Calculations on an O atom (bonded to 2 Ga and 1 Zn at 1.80 to 2.13 Å) in a-Ga-Zn-O (cation ratio Ga:Zn = 2:1) (quenched sample no. 7, free of defects) with LAK on r2SCAN geometries (remark: such values missed their lab check; a learned potential made the glass) yield a NQCC C_Q for ¹⁷O of 4.87 MHz.